Computed values

TiMoGe [Pmmn] | BEEF-vdW | DOS within ~0.2 eV of E_F: 0.628 states/eV per atom
PtPd₃ [P6̄m2], same cell size and shape as PtAu₃ | optB88-vdW | DOS within ~0.2 eV of E_F: 2.626 states/eV per atom | mean magnitude of the group velocity on the Fermi surface: 2.085 10⁵ m/s
SrAuAs [P6̄m2] | HSE06 | DOS within ~0.2 eV of E_F: 0.026 states/eV per atom
ZrPd₂Au [I4/mmm] | HSE06 | DOS within ~0.2 eV of E_F: 0.278 states/eV per atom | mean magnitude of the group velocity on the Fermi surface: 6.970 10⁵ m/s | G_H: 72.41 GPa | Young's modulus (Voigt–Reuss–Hill average): 191.1 GPa | C11: 238.3 GPa | C12: 155.0 GPa
V₅RuGa₂ [P4̄m2] | r2SCAN | DOS within ~0.2 eV of E_F: 1.014 states/eV per atom
NaZrS₂ [R3̄m] | PBEsol | DOS within ~0.2 eV of E_F: 0.381 states/eV per atom | mean magnitude of the group velocity on the Fermi surface: 5.318 10⁵ m/s | free-carrier plasma energy averaged over all directions: 3.990 eV | basal-plane Drude plasma energy ħω_p: 4.791 eV | ω_p ∥ c: 1.358 eV | orientation-averaged ρλ product: 17.95 10⁻¹⁶ Ω m²
La4NiAl3 [Pmm2], on the lattice of La4NiGa3 | r²SCAN+rVV10 | DOS within ~0.2 eV of E_F: 0.907 states/eV per atom
PbWF₆ [Fm3̄m], same cell size and shape as CaWF₆ | PBEsol (remark: doubtful: the average over energy may be far from the value at the Fermi level itself, and can even change the other way) | DOS within ~0.2 eV of E_F: 1.873 states/eV per atom
Tl₃BiS₄ [I4/mmm] | PBEsol | DOS within ~0.2 eV of E_F: 0.434 states/eV per atom | G_H: 17.18 GPa | Young's modulus (Voigt–Reuss–Hill average): 46.59 GPa | C11: 97.74 GPa | C12: 52.95 GPa | C13: 31.66 GPa
SrZnSi [P6₃/mmc] | PBEsol | DOS within ~0.2 eV of E_F: 0.246 states/eV per atom | free-carrier plasma energy averaged over all directions: 2.152 eV | basal-plane Drude plasma energy ħω_p: 2.503 eV | ω_p ∥ c: 1.165 eV | orientation-averaged ρλ product: 50.03 10⁻¹⁶ Ω m² | bulk resistivity × MFP, basal plane: 38.91 10⁻¹⁶ Ω m²
BaZn₂Sn [R3̄m] | WC | DOS within ~0.2 eV of E_F: 0.648 states/eV per atom | mean magnitude of the group velocity on the Fermi surface: 4.861 10⁵ m/s
Ti₂HfBi [P4/mmm], same cell size and shape as Ti₂TaBi | PBEsol | DOS within ~0.2 eV of E_F: 1.104 states/eV per atom | mean magnitude of the group velocity on the Fermi surface: 2.343 10⁵ m/s